{"compound": "Si_C near the SiO2/4H-SiC polar-face interfaces (model 3)", "system": "3.8 Å into the 4H-SiC from interface 1, the Si face, (0001), of 4H-SiC against SiO2, at a site bonded to 4 Si", "method": "HSE06", "remark": "one site in one model; this method missed its lab check", "A_iso(29Si) of the atom with the highest spin population, q = +1 [MHz]": -8.0}